First-principles data

Mn<sub>2</sub>Cu<sub>3</sub>Ga (P-3m1, #164) | r2SCAN meta-GGA | largest local moment: 3.86 Bohr magnetons | magnetic polarization J: 0.00 T | abs(P(E<sub>F</sub>)): 0.00 % | lowest energy among non-FM spin configurations, referenced to FM: -22 meV per magnetic atom